Calculations on tetragonal CePrO<sub>2</sub>Te in #107 with r²SCAN shifted to the HSE06 gap yield a static index of refraction (electronic only) of 2.30, a high-frequency dielectric constant of 5.27, an optical constant n at 589 nm of 2.39, a long-wavelength birefringence of 0.110, a birefringence Δn at 589 nm of 0.121 and a lowest photon energy with direct absorption coefficient α<sub>dir</sub> ≥ 1 μm⁻¹ of 2.87 eV.

With r²SCAN shifted to the HSE06 gap, we obtain for orthorhombic Ag<sub>3</sub>TaS<sub>4</sub> in #31 a static index of refraction (electronic only) of 2.62, a high-frequency dielectric constant of 6.85, an optical constant n at 589 nm of 2.92, a long-wavelength birefringence of 0.088, a birefringence Δn at 589 nm of 0.127 and a lowest photon energy with direct absorption coefficient α<sub>dir</sub> ≥ 1 μm⁻¹ of 2.81 eV.

Calculations on defect chalcopyrite zinc gallium telluride with r²SCAN+rVV10 shifted to the HSE06 gap yield a static index of refraction (electronic only) of 2.98, a high-frequency dielectric constant of 8.85, an optical constant n at 589 nm of 3.50, a long-wavelength birefringence of 0.001, a birefringence Δn at 589 nm of 0.048 and a lowest photon energy with direct absorption coefficient α<sub>dir</sub> ≥ 1 μm⁻¹ of 2.08 eV.

With r²SCAN+rVV10 shifted to the HSE06 gap, we obtain for cubic BaSi<sub>2</sub>S<sub>5</sub> in #227 a static index of refraction (electronic only) of 2.15, a high-frequency dielectric constant of 4.64, an optical constant n at 589 nm of 2.23, an Abbe value of 23, a lowest photon energy with direct absorption coefficient α<sub>dir</sub> ≥ 1 μm⁻¹ of 4.38 eV and a calculated onset energy in excess of the band gap E<sub>g</sub> of 0.69 eV.

Calculations on trigonal RbNiRuBr<sub>6</sub> in #149 with r²SCAN+U+rVV10 shifted to the HSE06 gap yield a static index of refraction (electronic only) of 1.98, a high-frequency dielectric constant of 3.91, an optical constant n at 589 nm of 2.13, a long-wavelength birefringence of 0.124, a birefringence Δn at 589 nm of 0.263 and a lowest photon energy with direct absorption coefficient α<sub>dir</sub> ≥ 1 μm⁻¹ of 2.06 eV.

With r²SCAN shifted to the HSE06 gap, we obtain for monoclinic Ba<sub>2</sub>PbWO<sub>6</sub> in #12 a static index of refraction (electronic only) of 2.26, a high-frequency dielectric constant of 5.09, an optical constant n at 589 nm of 2.36, a long-wavelength birefringence of 0.023, a birefringence Δn at 589 nm of 0.022 and an Abbe value of 14.

Calculations on triclinic HgTiCl<sub>3</sub> in #2 with r²SCAN+U+rVV10 shifted to the HSE06 gap yield a static index of refraction (electronic only) of 2.11, a high-frequency dielectric constant of 4.45, an optical constant n at 589 nm of 2.20, a long-wavelength birefringence of 0.180, a birefringence Δn at 589 nm of 0.284 and a lowest photon energy with direct absorption coefficient α<sub>dir</sub> ≥ 1 μm⁻¹ of 1.44 eV.

With r²SCAN+rVV10 shifted to the HSE06 gap, we obtain for Tl2SrPuSe4 in P2/m a static index of refraction (electronic only) of 3.18, a high-frequency dielectric constant of 10.1, an optical constant n at 589 nm of 2.68, a long-wavelength birefringence of 0.504, a birefringence Δn at 589 nm of 0.576 and a lowest photon energy with direct absorption coefficient α<sub>dir</sub> ≥ 1 μm⁻¹ of 0.61 eV.

With r²SCAN+rVV10 shifted to the HSE06 gap, we obtain for triclinic Tl<sub>4</sub>Sn<sub>5</sub>S<sub>12</sub> in #2 a static index of refraction (electronic only) of 2.70, a high-frequency dielectric constant of 7.27, an optical constant n at 589 nm of 2.98, a long-wavelength birefringence of 0.074, a birefringence Δn at 589 nm of 0.117 and a lowest photon energy with direct absorption coefficient α<sub>dir</sub> ≥ 1 μm⁻¹ of 2.38 eV.

Calculations on monoclinic Ce<sub>2</sub>P<sub>3</sub>N<sub>7</sub> in #15 with r²SCAN shifted to the HSE06 gap yield a static index of refraction (electronic only) of 2.14, a high-frequency dielectric constant of 4.59, an optical constant n at 589 nm of 2.19, a long-wavelength birefringence of 0.113, a birefringence Δn at 589 nm of 0.139 and an Abbe value of 26.

With r²SCAN+rVV10 shifted to the HSE06 gap, we obtain for tetragonal Cu<sub>2</sub>FeGeTe<sub>4</sub> in #121 a static index of refraction (electronic only) of 3.75, a high-frequency dielectric constant of 14.1, an optical constant n at 589 nm of 3.52, a long-wavelength birefringence of 0.096, a birefringence Δn at 589 nm of 0.495 and a lowest photon energy with direct absorption coefficient α<sub>dir</sub> ≥ 1 μm⁻¹ of 1.15 eV.

With r²SCAN+rVV10 shifted to the HSE06 gap, we obtain for trigonal Rb<sub>3</sub>CaSn<sub>2</sub>Cl<sub>9</sub> in #164 a static index of refraction (electronic only) of 1.87, a high-frequency dielectric constant of 3.48, an optical constant n at 589 nm of 1.96, a long-wavelength birefringence of 0.000, a birefringence Δn at 589 nm of 0.003 and an Abbe value of 10.

Calculations on monoclinic NaBi(SeO<sub>4</sub>)<sub>2</sub> in #12 with r²SCAN shifted to the HSE06 gap + SOC yield a static index of refraction (electronic only) of 1.84, a high-frequency dielectric constant of 3.38, an optical constant n at 589 nm of 1.89, a long-wavelength birefringence of 0.046, a birefringence Δn at 589 nm of 0.047 and an Abbe value of 24.

With r²SCAN+rVV10 shifted to the HSE06 gap, we obtain for cubic LiAlCr<sub>4</sub>Te<sub>8</sub> in #216 a static index of refraction (electronic only) of 3.37, a high-frequency dielectric constant of 11.4, an optical constant n at 589 nm of 3.78, a lowest photon energy with direct absorption coefficient α<sub>dir</sub> ≥ 1 μm⁻¹ of 1.22 eV, a calculated onset energy in excess of the band gap E<sub>g</sub> of 0.70 eV and a lowest photon energy with direct absorption coefficient α<sub>dir</sub> ≥ 10 μm⁻¹ of 1.55 eV.

Calculations on triclinic C<sub>8</sub>H<sub>7</sub>N<sub>3</sub>O<sub>3</sub>S in #2 with r²SCAN+rVV10 shifted to the HSE06 gap yield a static index of refraction (electronic only) of 1.79, a high-frequency dielectric constant of 3.19, an optical constant n at 589 nm of 1.83, a long-wavelength birefringence of 0.322, a birefringence Δn at 589 nm of 0.362 and an Abbe value of 23.

With r²SCAN+rVV10 shifted to the HSE06 gap, we obtain for AuSe4S2Br2 in P-1 a static index of refraction (electronic only) of 3.03, a high-frequency dielectric constant of 9.16, an optical constant n at 589 nm of 3.18, a long-wavelength birefringence of 0.795, a birefringence Δn at 589 nm of 0.857 and a lowest photon energy with direct absorption coefficient α<sub>dir</sub> ≥ 1 μm⁻¹ of 1.11 eV.